Computed values

r2SCAN on HSE06 geometries gives In on Si's site next to Sn on Si's site in diamond cubic Si (Fd-3m) (charge 0, spin 1/2, about C3v symmetry, nucleus: Si with 4 Si at 2.34 to 2.36 Å, 7.87 Å from the atom with the most spin, mean of 3 alike) (remark: the isotropic part lacks core polarization) a ²⁹Si a_iso of -6.58 MHz and an anisotropic ²⁹Si hyperfine constant b (A∥ = a + 2b) of -1.87 MHz.